Computed values

single palladium adatom on suspended monolayer TaS2 (1H polytype) without defects, at the transition state for passing through by rev-vdW-DF2 → d⊥ from the sheet mid-plane 0.12 Å, electrons lost by Pd according to Bader charge analysis -0.19 e, m_Hirshfeld(Pd) 0.00 Bohr magnetons, total spin moment of the cell 0 Bohr magnetons, shortest Pd-S distance 2.33 Å, shortest Pd-Ta distance 2.54 Å
low-density amorphous InGaZnO4 (5.53 g/cm³), Zn atom (bonded to 4 O at 1.92 to 2.07 Å), defect-free, quenched sample 7 by LAK on r2SCAN geometries (remark: such values missed their lab check; a learned potential made the glass) → C_Q (e²qQ/h) of ⁶⁷Zn 20.9 MHz